DFT results

With PBEsol on HSE06 geometries, we obtain for an aluminum substitutional on hafnium neighboring a nitrogen substitutional on oxygen in baddeleyite-type hafnium oxide (charge -1, spin 1/2, on the O site with 3 Hf at a mean 2.08 Å, about C1 symmetry, nucleus: O with 1 Al at 1.85 Å and 2 Hf at 2.02 to 2.12 Å, 2.73 Å from the atom with the most spin) (remark: this charge is never the stable one) an a_iso(¹⁷O) of -5.72 MHz, an A_dip(¹⁷O) (A∥ = A_iso + 2A_dip) of -3.96 MHz, an e²qQ/h for ¹⁷O of -0.77 MHz and an atomic spin population (Voronoi partitioning) of 0.024 electrons.

Calculations on H_i defect in amorphous In-Zn oxide, cation ratio In:Zn = 1:5 (independent structural model 6 with 150 atoms) with HSE06 (relaxed in HSE06) (remark: a learned potential made the glass; not checked against measurements; the RPA puts such levels lower in energy) yield a level depth EC − ε(+1/-1) with each charge at its own most stable site (charge -1 limited to the hydride form) of -0.78 eV and a (+1/-1) charge transition level below the conduction band minimum, between the most stable site of each charge state of -0.75 eV.